Simulation summary

Within rev-vdW-DF2, the elementary step *AlF → *Al + *F on W(110) (remark: this method puts whole depositions too far uphill) is found to have a reaction energy (each species adsorbed separately) of 0.79 eV. the formation of acac* and Si(CH3)3* from Si(CH3)3(OC(CH3)(CHC(CH3)(O)))* on the (111) surface of iridium (acac: acetylacetonate) was studied in rev-vdW-DF2 (remark: not checked against measurements), where its reaction energy (each species adsorbed separately) equals -0.03 eV. CHNH2* → CHNH* + H* on the Si/Ti-terminated C54-TiSi2(131) surface (lattice parameters a < b < c) was studied in RPBE//rev-vdW-DF2 (remark: not checked against measurements), where its reaction energy (each species adsorbed separately) equals -0.01 eV. Within RPBE//rev-vdW-DF2, Al(CH3)2Cl2* -> Al(CH3)2Cl* + Cl* on γ-TiAl(110) with Al termination (remark: this method puts whole depositions too far uphill) is found to have a reaction energy (each species adsorbed separately) of 0.20 eV. Within optB88-vdW//rev-vdW-DF2, Al(CH2CHCH2)I2* dissociation into AlI2* and CH2CHCH2* on the Al/Ni-terminated NiAl(110) surface (remark: this method puts whole depositions too far uphill; a bond is so stretched that an adsorbate may be little more than its pieces) is found to have a reaction energy (each species adsorbed separately) of 0.34 eV. The reaction O-[C3H9Si]* + Mo(NtBu)2(NMe2)2 → O-Mo(NtBu)2(NMe2)* + [C3H9Si]NMe2 (Mo(NtBu)2(NMe2)2 = bis(tert-butylimido)bis(dimethylamido)molybdenum) at a full inhibitor layer of (dimethylamino)trimethylsilane (bound by SiMe3(NMe2) + H* → SiC3H9* + C2H7N; 2.8 per nm²) on amorphous SiO2 surface bearing 4.1 OH groups per nm² (surface cell area 1.45 nm²) was studied in HSE06-D3(BJ)//r²SCAN+rVV10 (remark: not checked against measurements; one patch of a glass that a learned potential made; the slab has a lower form), where its reaction energy (from the separated reactants to the adsorbed products) equals 1.39 eV and its reaction energy (from the separated reactants to the separated products) equals 0.11 eV. Within rev-vdW-DF2//r²SCAN+rVV10, the ligand transfer F* + Si(CH3)3(NMe2) → NMe2* + SiF(CH3)3, which hands NMe2 to a top Al atom (originally bonded to 3 O and 3 F) on (0001) surface of fluorinated α-Al2O3, 15.3 F atoms/nm² (1.37 nm² supercell) (remark: not checked against measurements; a surface atom is also pulled from its site; the product has a lower form) is found to have a reaction energy (from the separated reactants to the separated products) of 2.09 eV and a desorption energy of the gaseous product of 0.76 eV. The reaction N-H* + SnCl4 → N-SnCl3* + HCl on amorphous Si2N2O substrate exposing 1.7 NH2, 3.4 OH and 3.4 NH sites per square nanometer (surface cell area 1.18 nm²) was studied in optB88-vdW//r²SCAN+rVV10 (remark: not checked against measurements; its edge-sharing tetrahedra may be unusually reactive; one patch of a glass that a learned potential made; the slab has a lower form), where its reaction energy (from the separated reactants to the separated products) equals 0.04 eV. Al(C2H5)3I* dissociation to Al(C2H5)2I* + C2H5* on Al3Ta(110)-Al was studied in rev-vdW-DF2 (remark: this method puts whole depositions too far uphill), where its reaction energy (each species adsorbed separately) equals -0.63 eV. Within rev-vdW-DF2, RuO(chd)* dissociation to RuO* + chd* on the (10-15) surface of ruthenium (chd: 1,3-cyclohexadiene) (remark: this method puts whole depositions too far uphill) is found to have a reaction energy (each species adsorbed separately) of -0.45 eV. Within rev-vdW-DF2, the reaction SiHN(C(CH3)(NCH3))(CH3)* → Me-amd* + SiH* on Sc/Si-terminated ScSi(010) (axes c < a < b) (Me-amd: N,N'-dimethylacetamidinate) (remark: not checked against measurements; the program warned about an electronic state) is found to have a reaction energy (each species adsorbed separately) of -1.09 eV. *AlCl3 + *CuCl → *AlCl4 + *Cu on Al-terminated θ-phase CuAl2(001) was studied in RPBE//rev-vdW-DF2 (remark: this method puts whole depositions too far uphill; the surface itself rearranges), where its reaction energy (each species adsorbed separately) equals 0.27 eV.